Simulation summary

Al(CH3)BrCl on Al/Sc-terminated Al3Sc(111)
functional: detailed balance with unit sticking on r2SCAN+rVV10//rev-vdW-DF2
remark: the same calculation in rev-vdW-DF2 missed its lab check on binding energies; some starts fell apart, so it may be short-lived
log10 k_des (s⁻¹) at 200 °C: -2.6
log10 k_des (s⁻¹) at 300 °C: 0.8
log10 k_des (s⁻¹) at 400 °C: 3.2

amorphous In-Ga-Zn-O (In:Ga:Zn = 1:3:6), 42 Zn atoms, defect-free, quenched sample 1
functional: DFT-r2SCAN
remark: such values missed their lab check; a learned potential made the glass
mean absolute ⁶⁷Zn quadrupolar coupling constant C_Q over all sites: 22.4 MHz
magnitude of the ⁶⁷Zn quadrupole coupling constant C_Q averaged over the 30 atoms with 4 O nearest neighbors: 22.0 MHz
magnitude of the ⁶⁷Zn quadrupole coupling constant C_Q averaged over the 10 atoms with 5 O nearest neighbors: 17.9 MHz

TiO2:Al (rutile, 2 Al_Ti + 1 V_O in 16 f.u.), lowest arrangement found, stress-free, space group Cm, the ideal rutile cell's axes a ≤ b
functional: DFT-PBEsol
remark: not checked against measurements
a: 4.580 Å
lattice constant b: 4.580 Å
unit cell parameter c: 2.933 Å
cell volume per formula unit: 30.76 Å3
maximum absolute deviation of the lattice angles α, β, γ from 90°: 1.1 °

carbon dangling bond (three silicon neighbors) with added hydrogen near the interface between SiO2 and the (11-20) face of 4H-SiC, 0.9 Å into the 4H-SiC from interface 1
functional: DFT-HSE06
remark: one site in one model; a lower structure may be missing; this method missed its lab check
binding energy (positive if bound) relative to interstitial H 6.8 Å into the 4H-SiC (Fermi level at the VBM of 4H-SiC): 2.79 eV
binding energy (positive if bound) relative to interstitial H 6.8 Å into the 4H-SiC (Fermi level at mid-gap of 4H-SiC): 4.36 eV
binding energy (positive if bound) relative to interstitial H 6.8 Å into the 4H-SiC (Fermi level at the CBM of 4H-SiC): 2.05 eV

Si–Sn bond oxidation by peracetic acid in water (Si(OH)3–SnH3 cluster model of SiGeSn), 3 further explicit waters, etchant at 1 mol/L, multistep oxidation
functional: r2SCAN-D4/SMD//B3LYP-D4
remark: this method missed its lab check
G_rel of the reactant complex (RC) at 25 °C, with the infinitely separated reactants set to zero: 8.7 kJ mol⁻¹
activation free energy from the separated reactants to the first transition state (Si–O bond formation) at 25 °C: 64.2 kJ mol⁻¹
G_rel of the 1st intermediate (adduct, T = 25 °C, referenced to separated reactants): 48.8 kJ mol⁻¹
Gibbs free energy of TS2 (Si–Sn bond cleavage with H transfer) relative to the separated reactants at 25 °C: 46.7 kJ mol⁻¹
G_rel of intermediate 2 after bond scission and attachment of a new group to the center (25 °C, reference: separated reactants): 9.3 kJ mol⁻¹
Gibbs energy of the third transition state relative to the separated reactants (Sn-O forms and O-O breaks, 25 °C): 13.5 kJ/mol

AlAs (aluminum arsenide), Si_{Al} center, charge +1, no free-carrier scattering, 1e20 defects/cm³
functional: r2SCAN + T-matrix and Boltzmann transport
remark: this method missed its lab check on dopants that give free carriers; the defect's scattering is probably a little low
κ_lat at 300 K with the defect modeled as a pure force-constant perturbation: 75.0 W/(m·K)

SiI2OCH3/TaSi2(10-12) (Si-terminated)
functional: optB88-vdW//rev-vdW-DF2
remark: the same calculation in rev-vdW-DF2 missed its lab check
formation energy relative to CH4(g), H2O(g), SiH4(g), HI(g) and H2(g): -2.68 eV

gas-phase dissociative electron attachment e⁻ + 1,3-C4F6 → CF2CFCFCF⁻ + F, parent molecule: hexafluoro-1,3-butadiene
functional: r2SCAN-D4//ωB97X-D3(BJ)
remark: not checked against measurements
thermodynamic energy threshold E_thr at 0 K: 2.92 eV